[HSE12s] Ba4Al (space group I4/m): near-Fermi-level density of states (DOS, window half-width ≈ 0.4 eV) = 0.950 states/eV per atom
[SOGGA] As4O2SeS3 (space group Cm): CBM effective mass = 0.52 m₀
[r²SCAN] V2MoB4 (space group Immm): lattice parameter along the a axis = 3.009 Å, b = 3.088 Å, c-axis lattice parameter = 13.32 Å, crystallographic density D_x = 6.470 g/cm^3, mean distance to the closest neighbouring atom = 1.986 Å, shortest interatomic distance = 1.786 Å
[HSE03+SOC] NbWMo3 (space group I4mm): calculated energy gap = 0.00 eV
[GGA-PBEsol] ZrPt7Si2 (space group I4/mmm), (100) surface, 6.0 Å film: WF = 5.11 eV
[r²SCAN] Au3Zn13 (space group Amm2), neutral N interstitial, 32-atom cell: largest atomic shift in the host crystal = 0.535 Å
[MS-PBEl] InSb2Se (space group P-1): calculated lowest direct bandgap = 0.804 eV
[rigid-ion Morse (force field)] SrTiO3 (space group R-3), (11-20) surface, 8.0 Å film: surface energy γ = 0.98 J/m²